Simulation summary

BEEF-vdW run on Pt2Co5Ni3 in P3m1, at 20 GPa finished: net spin moment = 1.11 μ_B/atom